r2SCAN+rVV10 and r2SCAN run on Ag2CdSiTeSe3 [Cm] finished: C11 = 78.4 GPa, C12 = 32.8 GPa, C13 = 44.4 GPa, C22 = 68.2 GPa, C23 = 41.5 GPa, C33 = 61.3 GPa
r²SCAN run on orthorhombic Ag2HgSiS4 [Pmn2_1] finished: C11 = 76.3 GPa, C12 = 49.0 GPa, C13 = 41.4 GPa, C22 = 81.4 GPa, C23 = 54.3 GPa, C33 = 105 GPa
r²SCAN run on IrAsTe [P213] finished: C11 = 326 GPa, C12 = 65.4 GPa, C44 = 86.7 GPa
r²SCAN run on monoclinic Cd3O2S [Cc] finished: C44 = 15.2 GPa, C55 = 12.8 GPa, C66 = 21.4 GPa, C15 = 10.8 GPa, C25 = -7.9 GPa, C35 = -1.2 GPa
r²SCAN run on tetragonal Zn2SnS4 [I-42m] finished: C11 = 58.1 GPa, C12 = 29.4 GPa, C13 = 34.5 GPa, C33 = 68.7 GPa, C44 = 36.1 GPa, C66 = 34.4 GPa
r²SCAN run on orthorhombic HgBeSe2 [Pna2_1] finished: C44 = 25.3 GPa, C55 = 23.6 GPa, C66 = 28.7 GPa
r2SCAN+rVV10 and r2SCAN run on orthorhombic MgZnTe2 [Pmc2_1] finished: C11 = 69.1 GPa, C12 = 34.2 GPa, C13 = 27.0 GPa, C22 = 69.8 GPa, C23 = 29.9 GPa, C33 = 80.4 GPa
r²SCAN run on orthorhombic Sr2LaNbN4 [Pmn2_1] finished: C44 = 47.3 GPa, C55 = 43.1 GPa, C66 = 0.9 GPa
r²SCAN run on monoclinic GaSi3C3N [Pm] finished: C11 = 539 GPa, C12 = 60.6 GPa, C13 = 66.0 GPa, C22 = 490 GPa, C23 = 113 GPa, C33 = 483 GPa
r²SCAN run on tetragonal AgCuIn2S4 [I-4] finished: C11 = 80.9 GPa, C12 = 57.8 GPa, C13 = 59.4 GPa, C33 = 85.4 GPa, C44 = 28.2 GPa, C66 = 29.9 GPa
r2SCAN+rVV10 and r2SCAN run on cubic Ga3AlSb4 [P-43m] finished: C11 = 88.2 GPa, C12 = 40.5 GPa, C44 = 43.2 GPa
r2SCAN+rVV10 and r2SCAN run on orthorhombic SrCaZnSb2 [Cmc2_1] finished: C11 = 99.3 GPa, C12 = 35.9 GPa, C13 = 25.0 GPa, C22 = 78.8 GPa, C23 = 19.6 GPa, C33 = 57.0 GPa
r²SCAN run on cubic Cu6SnWSe8 [F-43m] finished: C11 = 73.3 GPa, C12 = 43.1 GPa, C44 = 28.5 GPa
r2SCAN+rVV10 and r2SCAN run on Sr2MgSb2 [Cmc21] finished: C11 = 82.1 GPa, C12 = 26.5 GPa, C13 = 25.2 GPa, C22 = 61.4 GPa, C23 = 23.8 GPa, C33 = 37.9 GPa
r²SCAN run on monoclinic SrBiO2(NO3) [Cm] finished: C46 = -0.7 GPa
r²SCAN run on chalcopyrite Ga2AsP [I-42d] finished: C11 = 130 GPa, C12 = 55.2 GPa, C13 = 55.5 GPa, C33 = 129 GPa, C44 = 66.8 GPa, C66 = 66.5 GPa
r2SCAN+rVV10 and r2SCAN run on orthorhombic K2SrCdSb2 [Pmc2_1] finished: C44 = 15.5 GPa, C55 = 21.9 GPa, C66 = 12.6 GPa
r2SCAN+U and HSE06 run on trigonal Ba3YFe2O9 [P3m1] finished: C11 = 208 GPa, C12 = 72.8 GPa, C13 = 72.0 GPa, C33 = 220 GPa, C44 = 47.6 GPa, C14 = 2.6 GPa
r²SCAN run on trigonal ZnHfN2 [P3m1] finished: C11 = 380 GPa, C12 = 138 GPa, C13 = 97.2 GPa, C33 = 386 GPa, C44 = 57.3 GPa, C14 = 6.0 GPa
r²SCAN run on orthorhombic IrAsS [Pca2_1] finished: C11 = 400 GPa, C12 = 72.9 GPa, C13 = 74.3 GPa, C22 = 403 GPa, C23 = 73.1 GPa, C33 = 401 GPa
r²SCAN run on Rb2PbO3 [Cmc21] finished: C44 = 24.1 GPa, C55 = 8.6 GPa, C66 = 12.6 GPa
r2SCAN+rVV10 and r2SCAN run on WMo3Se2S6 [P3m1] finished: C11 = 226 GPa, C12 = 56.2 GPa, C13 = 10.7 GPa, C33 = 48.5 GPa, C44 = 15.5 GPa, C14 = 0.0 GPa
r²SCAN run on orthorhombic Ba2LaInO5 [Cmc2_1] finished: C11 = 169 GPa, C12 = 77.6 GPa, C13 = 45.0 GPa, C22 = 163 GPa, C23 = 76.4 GPa, C33 = 85.2 GPa
r²SCAN run on tetragonal Nb2NiRuSn2 [I-42d] finished: C11 = 269 GPa, C12 = 112 GPa, C13 = 110 GPa, C33 = 268 GPa, C44 = 70.5 GPa, C66 = 70.1 GPa